Simulation summary

According to r2SCAN, Sc2Rh3Si5 [C2/c, no. 15] has a resistivity times mean free path along worst axis of 44.5 ×10⁻¹⁶ Ω m².

According to r2SCAN, Pd8GaSn2 [Immm, no. 71] has a states at the Fermi level of 0.36 per eV per atom.

At the r2SCAN+rVV10 level, MnSb2Te4 (manganese antimony telluride) [C2/m, no. 12] shows an elastic constant (C44) of 4.0 GPa, an elastic constant (C55) of 13.9 GPa, an elastic constant (C66) of 31.2 GPa, an elastic constant (C15) of 1.5 GPa, an elastic constant (C25) of -0.7 GPa and an elastic constant (C35) of -0.4 GPa.

At the r2SCAN level, RbK2LaF6 [R3, no. 146] shows an electrons per atom (filled shells, La 4f) of 0.2, a band centre from the valence band top (filled shells, La 4f) of -0.41 eV, an electrons per atom (filled shells, F 2p) of 5.7 and a band centre from the valence band top (filled shells, F 2p) of -0.55 eV.